DFT results

r2SCAN gives a (21-30) slab of w-BN a surface energy of 2.34 J/m².
r2SCAN gives a (112) slab of HfVMo (Imma, #74) a surface energy of 2.68 J/m².
r²SCAN+rVV10 gives a (0001) slab of Rb<sub>6</sub>Au<sub>2</sub>Se (R-3m, #166) a surface energy of 0.06 J/m².
r2SCAN gives a (111) slab of orthorhombic NiSi (Pnma, #62) (spin-restricted) a surface energy of 1.81 J/m².
r2SCAN gives a (151) slab of Mn<sub>2</sub>Pd<sub>3</sub> (Cmcm, #63) a surface energy of 1.53 J/m².
r2SCAN predicts that the (0001) surface of ThFe4B (P6/mmm) has a surface energy of 2.19 J/m².
r²SCAN+rVV10 gives a (130) slab of Ca<sub>2</sub>HgAs<sub>2</sub> (Cmc2<sub>1</sub>, #36) a surface energy of 0.80 J/m².
r²SCAN+rVV10 predicts that a (110) slab of Sr<sub>3</sub>Ga<sub>2</sub>O<sub>6</sub> (I4/mmm, #139) has a surface energy of 1.25 J/m².
r2SCAN predicts that a (112) slab of D022-TiGa<sub>3</sub> has a surface energy of 1.34 J/m².
r2SCAN predicts that a (31-2) slab of Sc<sub>4</sub>TiN<sub>5</sub> (C2/m, #12) has a surface energy of 1.37 J/m².
r²SCAN+rVV10 predicts that a (11-1) slab of Sn<sub>5</sub>Se<sub>6</sub> (C2/m, #12) has a surface energy of 0.34 J/m².
r2SCAN gives a (11-20) slab of delafossite PdRhO<sub>2</sub> a surface energy of 1.58 J/m².